r²SCAN (VASP) gives substitutional Mn on the Ga site at the (111) intrinsic stacking fault in GaP (space group F-43m) (charge state -1, relative to its bulk site on the lower-energy side of the polar fault) (remark: not checked against measurements; uncertain by about 0.005 eV from the potential step across the fault) a site energy at 0.4 Å from the fault center toward the cation face (hexagonal stacking) of -0.026 eV, a site energy E$_{site}$ in hexagonal (ABA) stacking at a distance of 2.8 Å from the central plane of the fault in the anion-face direction of -0.022 eV, a site energy at 3.6 Å from the fault center toward the cation face (cubic stacking) of 0.000 eV, a segregation energy E$_{seg}$ (negative if favorable) in locally cubic stacking, 5.9 Å from the fault center on the anion-face side of 0.004 eV and a site energy at 9.9 Å from the fault center toward the cation face (cubic stacking) of -0.001 eV.

GGA-PBEsol gives the [001]-oriented step edge on the (110) face of W (space group Im-3m) (W atom coordinated by 11 atoms within 3.28 Å, non-reconstructed (210) vicinal with single-height steps separating terraces of width 6.7 Å) an outward relaxation perpendicular to the vicinal surface relative to the bulk-terminated position of 0.00 Å, an average relative bond-length change Δd/d$_{bulk}$ of -0.2 % and an occupied d-band center relative to the Fermi level of -2.38 eV.

PBE0-D3(BJ)//ωB97X-D3(BJ) gives the gas-phase dissociative electron attachment e⁻ + ZnMe2(SMe2) → ZnMe(SMe2)⁻ (as loosely held pieces) + CH3 (remark: not checked against measurements) a thermochemical onset at 0 K of 2.29 eV.

rev-vdW-DF2 gives the reaction NH* + O* → OH* + N* on Si-terminated IrSi(011) (axes b < a < c) a nitrogen-hydrogen distance in the activated complex (bond being broken) of 1.21 Å, a H-O bond length in the transition state (forming bond) of 1.34 Å, a ν$_{imag}$ of the transition state (magnitude, slab frozen) of 976 cm⁻¹, a q$_{ads}$(TS), net Bader charge of -2.32 e and a ZPE correction to E$_{a}$,fwd of -0.11 eV.

B2GP-PLYP-D3(BJ)//ωB97X-D3(BJ) predicts that e + Cu(CO)3 → CO + Cu(CO)2+ + 2e (dissociative ionization, gas phase) (remark: not checked against measurements) has a thermochemical onset at 0 K of 7.05 eV.

HSE06 + Boltzmann transport with a constant relaxation time predicts that B33 TiNi (space group Cmcm) (r²SCAN meta-GGA geometry, axes labelled b, c, a from longest to shortest) (remark: the same calculation in r2SCAN missed its lab check on Hall coefficients for a constant mean free path) has an ordinary low-field Hall coefficient R$_{H}$ for B ∥ a at 295 K (negative for electrons) of -7.30 ×10⁻¹⁰ m³/C, a normal Hall coefficient at 295 K (low field along b, negative for n-type conduction) of 1.07 ×10⁻¹⁰ m³/C, a low-field ordinary Hall coefficient R$_{H}$ at 295 K for B ∥ c of -5.35 ×10⁻¹⁰ m³/C and a direction-averaged ordinary low-field Hall coefficient R$_{H}$ at 295 K (negative for electrons) of -3.86 ×10⁻¹⁰ m³/C.

r²SCAN+rVV10 gives an antiparallel bilayer of SnSe2 on ZrSe2 midway between AbC AcB and AbC BaC stacking (stacking listed bottom to top, anions in uppercase, layers strained to a common in-plane lattice constant) (remark: not checked against measurements) a total energy relative to the AbC AcB stacking of 20.68 meV per unit cell, an interlayer distance between facing atomic planes of 3.251 Å and an out-of-plane potential difference (top minus bottom, in vacuum) of 25.6 mV.

HSE06 on r²SCAN geometries gives InP (F-43m) with Ge on 3.7% of the In sites (7.3×10²⁰ cm⁻³) (periodic array of neutral dopants, at the undoped r2SCAN+rVV10 lattice, no spin-orbit coupling) (remark: not checked against measurements) a calculated undoped host band gap of 1.406 eV.